Computed values

Compound & Space group & System & Method & Result \\
\hline
Ge2SeTe & Cm, monoclinic & ε_[010] = -0.75%, uniaxial & r2SCAN & energy relative to the unstrained cell 0.305 meV/atom; uniaxial stress, positive in tension -0.485 GPa \\
CuNiCo2 & Pmm2, orthorhombic & -2.4% biaxial strain parallel to (001) & MACE-MPA-0 (machine-learned potential) & energy relative to the unstrained cell 13.53 meV/atom; mean in-plane stress, positive in tension -8.530 GPa \\